Computed values

crystal & symmetry & system & method & remark & result \\
\hline
Nb2MnS6 & - & neutral Nb monovacancy (V_Nb) in a sheet, 27-atom cell & DFT (PBEsol) & not the ground state & electronic DOS in a window of about ±0.4 eV centered on the Fermi energy 0.284 states/eV per atom; spin polarization ratio near the Fermi energy 14.01 %; net spin magnetisation per cell 7.848 μ_B; maximum spin magnetic moment on a single atom 2.687 μ_B \\
GaPdSc & No. 189 & (10-10) face, 12.6 Å film & TASK & - & electronic DOS in a window of about ±0.2 eV centered on the Fermi energy 0.489 states/eV per atom \\
Hf2Ru & P4/mmm & (110) surface, 4.5 Å film & HSE06 hybrid DFT & doubtful: it includes the strain energy of another functional's geometry & E_surf 1.97 J/m² \\
InAgIrMg & No. 216 & (110) face, 6.8 Å film & DFT-LDA & doubtful: it includes the strain energy of another functional's geometry & E_surf 1.28 J/m² \\
Cu8Au2Ge & No. 12 & (110) face, 9.6 Å film & r2SCAN meta-GGA & - & calculated E_gap 0.00 eV \\
Al3B3P4As2 & No. 156 & neutral As-on-B antisite (As_B) (next to 3 As and 1 P), 48-atom cell, from the pure elements & PET-OMat-S+D3(BJ) (machine-learned potential) & - & defect formation energy 1.97 eV \\
AuNi3 & No. 139 & - & HSE06 hybrid DFT & doubtful: the run may have ended in a false, metastable or unconverged electronic or spin state & net spin magnetisation per cell 12.66 μ_B; maximum spin magnetic moment on a single atom 1.040 μ_B \\
TiZr6C7 & No. 12 & Sc-on-Zr substitution (Sc_Zr) (site 1 of 3), 1 in 18 & r2SCAN meta-GGA & - & electronic DOS in a window of about ±0.4 eV centered on the Fermi energy 0.159 states/eV per atom \\
Zr2Hf3SSe9 & No. 156 & Bi-on-Se substitution (Bi_Se) (site 1 of 9), 1 in 36 & r2SCAN meta-GGA & doubtful: the moment doesn't fit the electron count, so bands are partly filled on this k-mesh & net spin magnetisation per cell 0.556 μ_B; maximum spin magnetic moment on a single atom 0.198 μ_B \\
Ga3Co2 & No. 164 & neutral Ga interstitial (Ga_i), 30-atom cell, Ga-rich & TM & doubtful: it includes the strain energy of another functional's geometry & defect formation energy -0.41 eV \\
Cs2SiH2F4 & No. 12 & (010) face, 8.8 Å film & optB88-vdW & - & E_surf 0.59 J/m² \\
InCu2Ca & No. 51 & neutral O interstitial (O_i), 32-atom cell, from the pure elements & r2SCAN meta-GGA & - & defect formation energy -3.25 eV \\
Nb5HfC4 & No. 12 & - & DFT (PBEsol) & without LO-TO splitting & highest-frequency Γ mode without LO–TO splitting 700 cm-1 \\
Al3Ga5As8 & No. 160 & Si-on-Al substitution (Si_Al) (site 2 of 3), 1 in 9 & r2SCAN meta-GGA & - & lattice parameter a 4.021 Å; cell length c 78.26 Å; average bond length at the dopant site (4 nearest neighbors) 2.404 Å; per-atom volume change ΔV/V_0 0.063 % \\
Mo3WSe6Te2 & No. 187 & - & r2SCAN+D3(BJ) & - & lattice parameter a 3.358 Å; cell length c 26.59 Å \\
Cr4MoSc & No. 216 & - & SevenNet-l3i5 (machine-learned potential) & - & heat of formation 0.00 eV/atom \\